Simulation summary

Within DFT-r2SCAN, the (001) surface plane of RbBaMn4As4 in #123 is found to have a vacuum work function of 1.98 eV.

The (0001) surface plane of HgGe2Sb2 in #166 was studied in r2SCAN+rVV10, where its vacuum work function equals 4.57 eV.

The (210) surface plane of Sc2MgSi2 in #127 was studied in DFT-r2SCAN, where its vacuum work function equals 4.19 eV.

Within DFT-r2SCAN, the (110) surface of Zr6C2N in P42/mnm is found to have a vacuum work function of 3.29 eV.

Within DFT-r2SCAN, the (100) surface plane of CsCl-type PdBe is found to have a vacuum work function of 4.40 eV.

Within r2SCAN+rVV10, the (30-2) surface of SrPt2As2 in P21/c is found to have a vacuum work function of 3.92 eV.

Within DFT-r2SCAN, the (111) surface of spinel LiTi2O4 in Fd-3m is found to have a vacuum work function of 2.95 eV.

The (10-11) surface plane of Y2Zn15Ga2 in #166 was studied in DFT-r2SCAN, where its vacuum work function equals 4.11 eV.